| compound | system | method | remark | energy of adsorption of the unreacted species (exothermic taken as negative) [eV] | reaction energy after byproduct desorption, relative to the separated reactants [eV] | net energy change for adsorption plus surface reaction, starting from separated reactants and excluding product desorption [eV] | desorption energy of the gas-phase product [eV] |
|---|---|---|---|---|---|---|---|
| amorphous SiO2 with a surface OH density of 4.1 nm⁻² | reaction (O)2Ta(NMe2)3* + H2O → (O)2Ta(NMe2)2(OH)* + HNMe2 (co-reactant's ligand exchange; following O-H* + Ta(NMe2)5 → O-Ta(NMe2)4* + HNMe2 and then O-H* + O-Ta(NMe2)4* → (O)2Ta(NMe2)3* + HNMe2; the grafted Ta is bonded to two O of the surface), 1.45 nm² supercell | HSE06-D3(BJ)//r2SCAN+rVV10 with a ωB97M-V cluster correction | not checked against measurements; one patch of a glass that a learned potential made | -0.74 | -0.33 | -1.43 | 1.09 |